Compound, Symmetry, Case, Theory, Result
AcCBr, C2/m, -, r²SCAN+rVV10, volume 27 Å³ per atom
ordered Na0.25Li0.75BO2, P1, -, r²SCAN, volume 10 Å³ per atom
BaPtAs2, Cmcm, -, r²SCAN, net moment 0.0 μB per atom
Mg3Pd3SnSb2, P3m1, "wavelength: 633, thickness: 10", GGA-PBEsol, least plasma energy over polarisations 4.27 eV; width of the clear window above the lowest plasmon 0.00 eV; reflectance at 633 nm 70 %; plasmonic quality −ε1/ε2 at 633 nm 1.95; lightness L* 60; redness a* 48